{"compound": "lapieite (CuNiSbS3)", "system": "(010) slab, 3.7 Å thick film", "method": "r2SCAN+SOC", "electron affinity [eV]": 5.1}
{"compound": "tetragonal Cs3InBr4", "space_group": "I4/mmm, no. 139", "method": "DFT (r2SCAN)", "formation energy [eV/atom]": -1.8}
{"compound": "(110)-oriented tetragonal ordered Ba0.8Sr0.2Zn surface", "space_group": "P4/mmm, no. 123", "system": "11.2 Å thick film", "method": "DFT (r2SCAN)", "mean distance to the nearest neighbour [Å]": 3.324, "distance between the film's outermost nuclei [Å]": 8.825, "shortest distance between two atoms [Å]": 3.212}
{"compound": "tetragonal magnesium selenate (MgSeO4)", "space_group": "I-4, no. 82", "method": "DFT (LDA)", "shear modulus (Hill average) [GPa]": 5.03, "Young's modulus (Hill average) [GPa]": 13.12, "elastic constant C11 [GPa]": 25.29, "elastic constant C12 [GPa]": 0.66, "elastic constant C13 [GPa]": 9.22}
{"compound": "(100)-oriented B11 TiAu surface", "system": "8.3 Å thick film", "method": "HISS", "work function [eV]": 3.7}
{"compound": "Zr3Pd4P4", "space_group": "Immm", "system": "neutral P vacancy (8-fold site), 33-atom cell", "method": "DFT (r2SCAN)", "largest shift of a host atom [Å]": 0.696}
{"compound": "Sr3MgPd3", "space_group": "Cmcm", "method": "hybrid DFT (HSE06)", "formation energy [eV/atom]": -0.7}
{"compound": "(010)-oriented orthorhombic Ag2CuZn3 surface", "space_group": "Cmmm, no. 65", "system": "12.6 Å thick film", "method": "HSE12", "density of states within about 0.2 eV of the Fermi level [states/eV per atom]": 0.214}
{"compound": "cubic RhAsS", "space_group": "P2_13, no. 198", "method": "DFT (r2SCAN)", "volume [Å³/atom]": 16}
{"compound": "cubic RhZn7", "space_group": "Fm-3m, no. 225", "system": "neutral antisite Rh on the Zn sublattice (next to 12 Zn), 32-atom supercell", "method": "DFT (r2SCAN)", "density of states within about 0.4 eV of the Fermi level [states/eV per atom]": 0.351}
{"compound": "body-centered cubic lithium", "method": "PET-OMat-S (machine-learned potential)", "bulk modulus [GPa]": 13, "lab value": "bulk modulus 11.1 GPa (293 K)"}
{"compound": "(001)-oriented monoclinic AgBS2 surface", "space_group": "P2_1, no. 4", "system": "14.2 Å thick film", "method": "mTASK", "ionization energy [eV]": 5.4}
{"compound": "(001)-oriented monoclinic TlZnCl3 surface", "space_group": "C2/m, no. 12", "system": "14.6 Å thick film", "method": "hybrid DFT (HSE06)", "remark": "doubtful: the cell may not be fully relaxed", "electron affinity [eV]": 2.6}
{"compound": "(010)-oriented triclinic V2Se3 surface", "space_group": "P-1, no. 2", "system": "13.2 Å thick film", "method": "HSEsol", "remark": "not the ground state", "largest spin moment on one atom [μB]": 2.341}
{"compound": "monoclinic TaMoS4", "space_group": "Pc, no. 7", "system": "2D form, number of layers: 1", "method": "r2SCAN+SOC", "remark": "doubtful: it includes the strain energy of another functional's geometry", "formation energy [eV/atom]": -1.1}
{"compound": "Cd2STe", "space_group": "Pmn21", "method": "PET-OMAD-S+D3(BJ) (machine-learned potential)", "volume [Å³/atom]": 28}